Calculations on an O atom (of a hydroxyl; neighbours Zn at 2.00 Å (which has 4 O), In at 2.16 Å (5 O), In at 2.60 Å (6 O); H at 0.977 Å; 0.98 Å from the defect) at interstitial H (charge +1; as a hydroxyl; nearest metals Zn at 2.3 Å, In at 2.5 Å, Zn at 2.8 Å, In at 2.9 Å and Zn at 3.1 Å) in a-InGaZnO4 (cooling rate 270 K/ps) (broadening = 1 eV, energy calibrated to expt. ZnO peak) with r2SCAN with a full core hole (remark: not checked against measurements; a learned potential made the glass) yield a cross section at the 1st of 2 maxima in the O K-edge NEXAFS spectrum of 1.43 Mb and a σ_abs at O K-edge peak 2 of 2 of 0.91 Mb.